Formula & Symmetry & Theory & Result \\
\hline
Tl2Ac2Ti3O10 & I4/mmm & r2SCAN+rVV10 & occupation n_5f per Ac atom 0.4; occupied Ac 5f band center relative to the valence band maximum -2.71 eV; occupation n_3d per Ti atom 2.0; occupied Ti 3d band center relative to the valence band maximum -3.48 eV; occupation n_2p per O atom 4.8; occupied O 2p band center relative to the valence band maximum -2.56 eV \\
PuNpRb₂Se₄ & P2/m & r2SCAN+rVV10 & occupation n_4p per Rb atom 6.0; occupied Rb 4p band center relative to the valence band maximum -11.80 eV; occupation n_6d per Np atom 1.9; occupation n_5f per Np atom 4.2; occupied Np 5f band center relative to the valence band maximum -0.72 eV; occupation n_6d per Pu atom 2.0 \\
GaMgBa & Pnma & r2SCAN & occupation n_5p per Ba atom 6.0; DOS-weighted average of E − E_F over occupied Ba 5p states -13.82 eV; occupation n_4s per Ga atom 1.7; DOS-weighted average of E − E_F over occupied Ga 4s states -5.74 eV; occupation n_4p per Ga atom 3.5; DOS-weighted average of E − E_F over occupied Ga 4p states -1.14 eV \\
In₈RhU₂ & P4/mmm & r2SCAN & occupation n_5s per In atom 1.0; DOS-weighted average of E − E_F over occupied In 5s states -5.65 eV; occupation n_5p per In atom 1.8; DOS-weighted average of E − E_F over occupied In 5p states -3.05 eV \\
SnZnLa₂ & Fm3̄m & r2SCAN & occupation n_5d per La atom 2.4; DOS-weighted average of E − E_F over occupied La 5d states -1.82 eV; occupation n_4f per La atom 0.2; DOS-weighted average of E − E_F over occupied La 4f states -1.20 eV; occupation n_3d per Zn atom 10; DOS-weighted average of E − E_F over occupied Zn 3d states -7.34 eV \\
KBiTeO6 & P312 & r2SCAN & occupation n_5s per Te atom 0.7; occupied Te 5s band center relative to the valence band maximum -8.90 eV; occupation n_5p per Te atom 1.3; occupied Te 5p band center relative to the valence band maximum -4.56 eV; occupation n_2p per O atom 5.0; occupied O 2p band center relative to the valence band maximum -1.71 eV \\
ZnNi₄Sr₂As₃ & P4̄m2 & r2SCAN & occupation n_4p per As atom 4.2; DOS-weighted average of E − E_F over occupied As 4p states -3.84 eV \\
Sn₂CaTe₄ & Cmcm & r2SCAN+rVV10 & occupation n_5s per Sn atom 1.8; DOS-weighted average of E − E_F over occupied Sn 5s states -6.71 eV; occupation n_5p per Sn atom 2.0; occupation n_5s per Te atom 1.8; DOS-weighted average of E − E_F over occupied Te 5s states -11.36 eV; occupation n_5p per Te atom 4.5 \\
Zn₂Sc₅Te & I4/mcm & r2SCAN & occupation n_3d per Sc atom 2.0; DOS-weighted average of E − E_F over occupied Sc 3d states -1.44 eV; occupation n_3d per Zn atom 9.9; DOS-weighted average of E − E_F over occupied Zn 3d states -7.27 eV; occupation n_5s per Te atom 1.7; DOS-weighted average of E − E_F over occupied Te 5s states -12.96 eV \\
Y₂TeO₆ & P2₁/c & r2SCAN & occupation n_2p per O atom 5.0; occupied O 2p band center relative to the valence band maximum -1.98 eV \\
C11H9N5S & P-1 & r2SCAN+rVV10 & occupation n_2p per C atom 2.6; occupied C 2p band center relative to the valence band maximum -5.64 eV; occupation n_1s per H atom 0.6; occupied H 1s band center relative to the valence band maximum -6.42 eV; occupation n_2p per N atom 3.3; occupied N 2p band center relative to the valence band maximum -5.25 eV \\
Al₂La₈Si & C2/m & r2SCAN & occupation n_3p per Si atom 2.8; DOS-weighted average of E − E_F over occupied Si 3p states -2.09 eV \\